Simulation summary

formula, symmetry, system, method, atomic volume [A^3/atom]
Ti2NbW3Al10, P4mm, +3% biaxial strain in the (110) plane, DFT-LDA, 16
PdAuSn8, C222, -, DFT (PBE), 25